Calculated properties

- amorphous InGaZnO₄ cooled from the melt at 3 K/ps, Ga atom (bonded to 4 O; to 5 O without the defect; 3.88 Å from the defect) at an O vacancy holding two H (charge +2; as one H on metal and a hydroxyl; the missing O was bonded to 2 In and 1 Ga; nearest metals Ga at 1.9 Å, In at 2.0 Å, In at 2.3 Å, Ga at 3.3 Å and Zn at 3.6 Å): r²SCAN (remark: not checked against measurements; a learned potential made the glass; without the cell's charged background, about 0.2 eV higher per unit of positive charge; with the core hole its sign may differ) initial-state Ga 1s core-level binding energy shift relative to the Ga average in the defect-free film 0.29 eV, initial-state ΔBE(Ga 1s) vs. the same atom without the defect -0.03 eV
- amorphous indium gallium zinc oxide with an atomic ratio of In:Ga:Zn = 1:1:4, Ga atom (bonded to 4 O; 3.06 Å from the defect) at interstitial H (charge +1; as a hydroxyl; nearest metals Ga at 2.5 Å, Zn at 2.5 Å, Zn at 2.5 Å, Zn at 2.6 Å and Zn at 2.9 Å): r²SCAN (remark: not checked against measurements; a learned potential made the glass; without the cell's charged background, about 0.2 eV higher per unit of positive charge; with the core hole its sign may differ) initial-state Ga 1s core-level binding energy shift relative to the Ga average in the defect-free film 0.26 eV, initial-state ΔBE(Ga 1s) vs. the same atom without the defect 0.19 eV
- amorphous In-Ga-Zn oxide (In:Ga:Zn = 1:1:2), Ga atom (with a share of the trapped electrons; neighbours O at 1.86, 1.92 and 1.95 Å; nearest metal Zn at 2.41 Å; 3.28 Å from the defect) at interstitial H (charge -1; as a hydroxyl; nearest metals Zn at 2.3 Å, Zn at 2.3 Å, Ga at 2.5 Å, Ga at 2.8 Å and In at 3.0 Å): r²SCAN (remark: not checked against measurements; a learned potential made the glass; metals trap two of the electrons, and in HSE06 such forms are almost never as stable as charge +1; without the cell's charged background, about 0.2 eV higher per unit of positive charge; with the core hole its sign may differ) initial-state Ga 1s core-level binding energy shift relative to the Ga average in the defect-free film 0.07 eV, initial-state ΔBE(Ga 1s) vs. the same atom without the defect 0.21 eV
- amorphous In-Ga oxide (In:Ga = 3:1), Ga atom (bonded to 4 O; 3.76 Å from the defect) (the lower in shift of 2 such) at interstitial H (charge -1; as H on metal; nearest metals In at 1.9 Å, In at 2.0 Å, In at 3.2 Å, In at 3.4 Å and In at 3.5 Å): r²SCAN (remark: not checked against measurements; a learned potential made the glass; usually not the lowest form at this charge; without the cell's charged background, about 0.2 eV higher per unit of positive charge; with the core hole its sign may differ) initial-state Ga 1s core-level binding energy shift relative to the Ga average in the defect-free film -0.26 eV, initial-state ΔBE(Ga 1s) vs. the same atom without the defect -0.07 eV
- amorphous In-Ga mixed oxide with a molar In-to-Ga ratio of 1:5, Ga atom (bonded to 5 O; 3.97 Å from the defect) at an O vacancy holding one H (charge -1; as H on metal; the missing O was bonded to 3 Ga; nearest metals Ga at 1.6 Å, In at 1.8 Å, Ga at 2.1 Å, Ga at 3.1 Å and Ga at 3.4 Å): r²SCAN (remark: not checked against measurements; a learned potential made the glass; metals trap two of the electrons, and in HSE06 such forms are almost never as stable as charge +1; without the cell's charged background, about 0.2 eV higher per unit of positive charge; with the core hole its sign may differ) initial-state Ga 1s core-level binding energy shift relative to the Ga average in the defect-free film 0.08 eV, initial-state ΔBE(Ga 1s) vs. the same atom without the defect -0.18 eV
- amorphous indium gallium zinc oxide with an atomic ratio of In:Ga:Zn = 2:2:1, Ga atom (bonded to 5 O; 3.71 Å from the defect) at interstitial H (charge +1; as a hydroxyl; nearest metals Ga at 2.3 Å, Ga at 2.5 Å, Zn at 2.6 Å, In at 2.7 Å and Zn at 3.2 Å): r²SCAN (remark: not checked against measurements; a learned potential made the glass; without the cell's charged background, about 0.2 eV higher per unit of positive charge; with the core hole its sign may differ) initial-state Ga 1s core-level binding energy shift relative to the Ga average in the defect-free film -0.04 eV, initial-state ΔBE(Ga 1s) vs. the same atom without the defect 0.04 eV
- amorphous indium gallium zinc oxide with an atomic ratio of In:Ga:Zn = 3:2:1, Ga atom (bonded to 4 O; 3.84 Å from the defect) at an O vacancy (charge 0; the missing O was bonded to 2 In, 1 Ga and 1 Zn; nearest metals Zn at 1.7 Å, Ga at 1.7 Å, In at 2.6 Å, In at 3.0 Å and In at 3.7 Å): r²SCAN (remark: not checked against measurements; a learned potential made the glass; with the core hole its sign may differ) initial-state Ga 1s core-level binding energy shift relative to the Ga average in the defect-free film -0.07 eV, initial-state ΔBE(Ga 1s) vs. the same atom without the defect 0.03 eV
- amorphous In-Ga-Zn oxide (In:Ga:Zn = 2:3:1), Ga atom (bonded to 5 O; 2.46 Å from the defect) at interstitial H (charge -1; as a hydroxyl; nearest metals Ga at 2.3 Å, Ga at 2.4 Å, Ga at 2.5 Å, In at 2.5 Å and In at 2.8 Å): r²SCAN (remark: not checked against measurements; a learned potential made the glass; it may ionize in a larger cell; metals trap two of the electrons, and in HSE06 such forms are almost never as stable as charge +1; without the cell's charged background, about 0.2 eV higher per unit of positive charge; with the core hole its sign may differ) initial-state Ga 1s core-level binding energy shift relative to the Ga average in the defect-free film 0.00 eV, initial-state ΔBE(Ga 1s) vs. the same atom without the defect 0.06 eV
- amorphous indium gallium zinc oxide with an atomic ratio of In:Ga:Zn = 1:2:1, Ga atom (bonded to 4 O; 2.65 Å from the defect) at interstitial H (charge +1; as a hydroxyl; nearest metals Ga at 2.4 Å, Ga at 2.4 Å, Zn at 2.4 Å, Ga at 2.7 Å and Zn at 2.8 Å): r²SCAN (remark: not checked against measurements; a learned potential made the glass; without the cell's charged background, about 0.2 eV higher per unit of positive charge; with the core hole its sign may differ) initial-state Ga 1s core-level binding energy shift relative to the Ga average in the defect-free film -0.06 eV, initial-state ΔBE(Ga 1s) vs. the same atom without the defect 0.12 eV
- amorphous Ga-Zn mixed oxide with a molar Ga-to-Zn ratio of 2:1, Ga atom (bonded to 4 O; 3.92 Å from the defect) at interstitial H (charge -1; as a hydroxyl; nearest metals Ga at 2.4 Å, Zn at 2.4 Å, Ga at 2.7 Å, Ga at 2.9 Å and Ga at 2.9 Å): r²SCAN (remark: not checked against measurements; a learned potential made the glass; metals trap two of the electrons, and in HSE06 such forms are almost never as stable as charge +1; includes a lasting rearrangement of the glass; without the cell's charged background, about 0.2 eV higher per unit of positive charge; with the core hole its sign may differ) initial-state Ga 1s core-level binding energy shift relative to the Ga average in the defect-free film 0.41 eV, initial-state ΔBE(Ga 1s) vs. the same atom without the defect 0.26 eV
- amorphous In-Ga mixed oxide with a molar In-to-Ga ratio of 1:1, Ga atom (bonded to 5 O; 3.32 Å from the defect) at an O vacancy (charge 0; the missing O was bonded to 3 In and 1 Ga; nearest metals Ga at 1.8 Å, In at 1.8 Å, In at 2.2 Å, In at 2.5 Å and Ga at 3.3 Å): r²SCAN (remark: not checked against measurements; a learned potential made the glass; with the core hole its sign may differ) initial-state Ga 1s core-level binding energy shift relative to the Ga average in the defect-free film 0.37 eV, initial-state ΔBE(Ga 1s) vs. the same atom without the defect 0.14 eV
- amorphous indium gallium zinc oxide with an atomic ratio of In:Ga:Zn = 1:3:2, Ga atom (bonded to 4 O; 3.49 Å from the defect) at an O vacancy holding one H (charge -1; as H on metal; the missing O was bonded to 1 In and 2 Ga; nearest metals Ga at 1.5 Å, Ga at 1.7 Å, In at 2.7 Å, Zn at 3.1 Å and In at 3.5 Å): r²SCAN (remark: not checked against measurements; a learned potential made the glass; metals trap two of the electrons, and in HSE06 such forms are almost never as stable as charge +1; without the cell's charged background, about 0.2 eV higher per unit of positive charge; with the core hole its sign may differ) initial-state Ga 1s core-level binding energy shift relative to the Ga average in the defect-free film -0.10 eV, initial-state ΔBE(Ga 1s) vs. the same atom without the defect -0.24 eV